Calculated properties

When the uncharged aqueous species [WO(C₆H₆O₇)(OH)(H₂O)] (distorted octahedral, doublet, ligand bound by 1 alcohol OH and 2 carboxyl O, protonated at carboxyl O and coordinated alcohol O; ligand, in any protonation state: citrate) is calculated with B3LYP-D4/C-PCM with no outer waters, the maximum harmonic frequency ω_max is 3767 cm⁻¹. When a C atom (in C4H10O3P; bonded to 2 H and 2 C; one of 2 alike) of reacted BuPO3H2 (split into C4H10O3P (on Hf) and H (on O)) on amorphous HfO₂ bearing 6.7 OH groups per square nanometer (0.42 nm⁻² coverage) is calculated with r2SCAN+rVV10 (remark: one small patch, and a learned potential made the glass; other products may be lower), the smallest bond length d(C–H) is 1.09 angstrom, the maximum bond distance r_max(C–H) is 1.10 angstrom, the d_C-C is 1.53 angstrom and the height h above the top non-H atom of the adsorbate-free slab is 1.7 angstrom. When the SiH₂Cl₂* → SiH₂Cl* + Cl* step on NiSi(111) with Ni/Si termination and a dmap precoverage of 1.9 nm⁻² (1.54 nm² cell, dmap: 1-dimethylamino-2-propoxide) is calculated with RPBE//rev-vdW-DF2 (remark: an adsorbed state may be short-lived; only a state on top of the layer, and a chemisorbed one may have been missed; the layer has a lower arrangement that the search missed; the barrier may be too high, as the path starts above the reactants' lowest state; only an estimate, as no saddle converged; the reactant is unbound in this method, so this means little), the forward barrier E_a,fwd, referenced to the adsorbed reactant is 1.44 eV. We ran r2SCAN with semicore states on an O atom (bonded to 4 In at 2.07 to 2.25 Å) in amorphous indium zinc oxide with an atomic In:Zn ratio of 2:1 (defect-free quenched configuration #6) (remark: such values missed their lab check; a learned potential made the glass) and found that its ¹⁷O NMR quadrupolar coupling parameter C_Q is 2.09 MHz. When a subsurface F interstitial at the Ir(211) stepped surface (F areal density 1.4 nm⁻², energetically preferred site between 2.15 and 4.3 Å deep) is calculated with rev-vdW-DF2 (remark: metastable, as a structure with a displaced host atom lies over 1 eV lower), the maximum host-atom displacement Δr_max is 0.44 angstrom and the E_strain(host) is 3.62 eV. We ran rev-vdW-DF2 on the reaction RuO(cymene)* → Ru(cymene)* + O* on Ru(10-15) precovered with 8.9 O per nm² (1.69 nm² cell, cymene: p-cymene) (remark: this method missed its lab check on clean surfaces' barriers; the layer rearranges into a higher form than its reference, and a lower one may exist; the layer has a lower arrangement that the search missed; the search may have missed a lower arrangement of the layer) and found that its forward barrier E_a,fwd, referenced to the adsorbed reactant is 0.22 eV. When an O atom (bonded to 1 In, 1 Ga and 1 Zn; 3.24 Å from the defect) at an O vacancy holding two H (charge +2; as one H on metal and a hydroxyl; the missing O was bonded to 1 In, 1 Ga and 2 Zn; nearest metals Ga at 1.9 Å, Zn at 2.0 Å, In at 2.6 Å, Ga at 3.3 Å and Zn at 3.5 Å) in non-crystalline In–Ga–Zn oxide with [In]:[Ga]:[Zn] = 1:1:4 is calculated with LAK on r2SCAN geometries (remark: such values missed their lab check; a learned potential made the glass; the structure isn't a minimum in HSE06), the ¹⁷O NMR quadrupolar coupling parameter C_Q is 4.64 MHz. We ran binary-encounter-Bethe (BEB) theory on G0W0 levels//ωB97X-D3(BJ) on gaseous ZrMeF3 (name: trifluoro(methyl)zirconium) (remark: not checked against measurements) and found that its 12 eV total electron ionisation (EI) cross-section is 0.138 Å², its 15 eV total electron ionisation (EI) cross-section is 0.539 Å², its 20 eV total electron ionisation (EI) cross-section is 2.59 Å², its 30 eV total electron ionisation (EI) cross-section is 5.86 Å², its 50 eV total electron ionisation (EI) cross-section is 9.02 Å² and its 70 eV total electron ionisation (EI) cross-section is 10.2 Å². When the band of the Si-N stretch of NH2 bonded to Si (one mode per cell) at the reacting site after the step N-H* + SiH3(NiPr2) → N-SiH3* + HNiPr2 on β-Si₃N₄(0001) with 6.0 NH₂/nm² and 6.0 NH/nm² (1.5 nm² per periodic cell) is calculated with rev-vdW-DF2 (remark: not checked against measurements; the product may have lower forms), the I_IR per cell (E ⊥ surface) is 20 km/mol. We ran r2SCAN+rVV10 on SnSSe on SnSe₂ with the Se plane at the interface (Se-Sn-S upward), sliding from AbC AbC to AbC BcA stacking (stacking listed bottom to top, anions in uppercase, layers strained to a common in-plane lattice constant) (remark: not checked against measurements) and found that its cell parameter a is 3.774 angstrom, its ε_biax(SnSe₂ layer) is -1.08 %, its equibiaxial strain of the SnSSe layer, stacked Se-Sn-S from the bottom is 1.02 %, its magnitude of the vacuum-level difference across a freestanding SnSSe layer on this lattice is 0.300 V, its Δ(V_vac,top − V_vac,bottom) is -0.6 mV and its half the magnitude of the change in 2D out-of-plane polarization on switching is 0.002 pC/m. We ran DFT-PBEsol on diffusion of the pair of substitutional S and a vacancy on Co sites in bulk fluorite CoSi2 (remark: not checked against measurements; a path might leave an antisite behind) and found that its migration energy (E_m) is 2.35 eV. We ran DFT-r2SCAN on an O atom (neighbours Zn at 1.94 Å (which has 4 O), Zn at 2.05 Å (4 O), In at 2.07 Å (5 O), Zn at 2.13 Å (4 O); 1.94 Å from the defect) at an O vacancy (charge +2; the missing O was bonded to 1 In, 1 Ga and 1 Zn; nearest metals Zn at 1.9 Å, In at 2.2 Å, Zn at 2.5 Å, Ga at 3.1 Å and Zn at 3.4 Å) in melt-quenched amorphous InGaZnO₄ (quench rate 270 K/ps) (remark: such values missed their lab check; a learned potential made the glass; includes a lasting rearrangement of the glass; the sign means little, as η is near 1) and found that its ¹⁷O NMR quadrupolar coupling parameter C_Q is 3.12 MHz and its EFG asymmetry parameter η is 0.93. When ZnSe (F-43m) with Cl replacing 1.56% of the Se atoms (3.4×10²⁰ cm⁻³) (neutral dopants arranged periodically, fixed undoped r2SCAN cell, without spin-orbit interaction) is calculated with DFT-r2SCAN (remark: not checked against measurements), the E_F − E_C (rigid-band approximation, undoped host at the same electron concentration) is 0.876 eV and the Fermi-level DOS of the undoped crystal in the rigid-band approximation (RBA) at the same electron density n is 8.8e+20 per eV per cm³. We ran DFT-r2SCAN on an O atom (bonded to 3 In; 3.01 Å from the defect) at an O vacancy holding one H (charge -1; as H on metal; the missing O was bonded to 1 In, 2 Ga and 1 Zn; nearest metals Ga at 1.6 Å, Ga at 1.8 Å, Zn at 2.5 Å, In at 2.8 Å and Ga at 3.3 Å) in amorphous In-Ga-Zn oxide (In:Ga:Zn = 2:3:1) (remark: not checked against measurements; a learned potential made the glass; metals trap two of the electrons, and in HSE06 such forms are almost never as stable as charge +1; without the cell's charged background, about 0.2 eV higher per unit of positive charge; with the core hole its sign may differ) and found that its initial-state oxygen 1s core-electron binding energy minus its mean value in the film without defects is -0.29 eV and its initial-state oxygen 1s core-electron binding energy minus that of the same atom without the defect is 0.12 eV. We ran DFT-r2SCAN on substitutional S on the Sb site at the Ga-core 30° Shockley partial in GaSb (gallium antimonide) in No. 216 (Burgers vector 1/6⟨112⟩, line along ⟨110⟩, glide plane (111), core structure: glide set, with its core atoms paired along the line, one defect per 17.3 Å of line) (remark: this method missed its lab check in Si; includes the potential of a charged line, which depends on the cell) and found that its binding energy to the dislocation in charge state +1 (positive = attractive) is 0.47 eV. When SiH3OCH3 adsorbed on Si-terminated ZrSi2(021) (axes c < a < b) is calculated with rev-vdW-DF2 (remark: this method missed its lab check), the adsorption energy ΔE_ads (exothermic negative) is -0.90 eV and the E_f (vs. CH₄(g), H₂O(g), SiH₄(g), H₂(g)) is -0.42 eV. We ran rev-vdW-DF2 on MoBr adsorbed on Si-terminated Mo3Si(110) precovered with 8.9 O per nm² (1.35 nm² cell) (remark: the surface itself rearranges; the layer rearranges into a lower form than its reference) and found that its net Bader charge of the adsorbate is 0.11 e, its work function shift upon adsorption is 0.01 eV and its highest harmonic wavenumber of the adsorbate is 299 cm⁻¹. When interstitial Pd in InAl3As4 in P-43m (an ordered alloy, with the pure elements as reservoirs) is calculated with DFT-HSE06 (remark: a lower state may be missing; a hybrid suits this metal reservoir poorly; not checked against measurements), the defect formation energy at mid-gap is 0.37 eV, the defect charge state q (E_F at midgap) is 0.00 e, the ΔE_f(q = +1) with the Fermi energy at the VBM is 0.29 eV and the ΔE_f(q = 0) with the Fermi energy at the VBM is 0.37 eV. When CaO (calcium oxide) in No. 225 (under [100] uniaxial tensile stress) is calculated with DFT-r2SCAN, the ε_trans along [010] at ε_axial = +1% is -0.2 %, the ε_trans along [010] at ε_axial = +2.5% is -0.5 %, the ε_trans along [010] at ε_axial = +5% is -0.9 % and the ε_trans along [010] at ε_axial = +7.5% is -1.3 %. When Ta migration by the vacancy mechanism in Ni2Si in Pnma (on Ni's site, paired with a vacancy of Ni, axes b < a < c, rich limits set by the pure elements or spontaneous vacancies, ignoring other compounds) is calculated with optB86b-vdW on r2SCAN geometries (remark: the same calculation in r2SCAN missed its lab check; diffusion in real samples may be far faster), the diffusion activation energy at the equilibrium vacancy concentration under Ni-rich conditions is 2.61 eV and the diffusion activation energy at the equilibrium vacancy concentration under Si-rich conditions is 1.80 eV. When antipolar o-Hf₀.₅Zr₀.₅O₂ (Pbca) with 9.38% of cation sites occupied by Ga and 9.38% by P (σ = 0, single SQS configuration, Hf₁₃Zr₁₃Ga₃P₃O₆₄) is calculated with DFT-r2SCAN (remark: not checked against measurements), the ΔE vs. monoclinic (P2_1/c) is 172.4 meV per formula unit. We ran G0W0@ωB97X-D3(BJ)//ωB97X-D3(BJ) on gaseous InFCl2 (name: dichlorofluoroindium) (remark: not checked against measurements) and found that its BE of occupied level 2 (levels counted from the highest, degeneracies grouped) is 12.4 eV, its BE of occupied level 3 (levels counted from the highest, degeneracies grouped) is 12.7 eV, its BE of occupied level 4 (levels counted from the highest, degeneracies grouped) is 13.2 eV, its BE of occupied level 5 (levels counted from the highest, degeneracies grouped) is 14.1 eV, its BE of occupied level 6 (levels counted from the highest, degeneracies grouped) is 14.3 eV and its BE of occupied level 7 (levels counted from the highest, degeneracies grouped) is 14.4 eV. When a Zn atom (neighbours O at 1.94, 1.95 and 2.15 Å; H at 1.62 Å; nearest metal Zn at 2.78 Å; 1.62 Å from the defect) at an O vacancy with one H 2.2 Å away (charge -1; as H on metal; the missing O was bonded to 2 Ga and 2 Zn; the metals nearest to the vacant site are Ga at 1.4 Å, Ga at 1.6 Å, Zn at 2.1 Å, Zn at 2.6 Å and Zn at 2.7 Å) in amorphous gallium zinc oxide with an atomic Ga:Zn ratio of 1:1 is calculated with DFT-r2SCAN (remark: such values missed their lab check; a learned potential made the glass; metals trap two of the electrons), the QCC C_Q for Zn-67 is 28.6 MHz and the EFG asymmetry parameter η is 0.23. We ran PBEsol on HSE06 geometries on a defect pair of a Hf dopant on an Al site and a Hf dopant on an Al site (Hf_Al–Hf_Al) in alpha-alumina in No. 167 (charge -1, spin 1/2, about Ci symmetry, nucleus: O with 2 Al at 1.74 to 1.83 Å and 2 Hf at 2.09 to 2.11 Å, 2.09 Å from the atom with the most spin, mean of 2 alike) and found that its ¹⁷O Fermi contact term is 1.71 MHz, its ¹⁷O dipolar hyperfine coupling T (A∥ = a_iso + 2T) is -3.86 MHz, its ¹⁷O C_Q is -2.01 MHz and its Voronoi spin population of the atom is 0.053 electrons.